First-principles data

[GGA-PBEsol] Na2BiInSe4 [No. 10] (remark: doubtful): static k value = 26.3